r²SCAN+rVV10 run on antipolar orthorhombic (Pbca) HfO2 with Al on 12.5% of the cation sites and compensating vacancies on 3.12% of the O sites, with the dopants filling adjacent cation planes in turn, normal to the polar phase's a axis, unstrained Hf₂₈Al₄O₆₂ supercell (remark: not checked against measurements) finished: computed VBM–CBM gap (counting any defect levels) = 4.42 eV
HSE06 on r²SCAN+rVV10 geometries run on rock salt AlN with Hf on 8.33% of the cation sites and C on 8.33% of the anion sites, stress-free, one quasi-random Al44Hf4C4N44 cell (remark: this method missed its lab check) finished: computed VBM–CBM gap (counting any defect levels) = 3.17 eV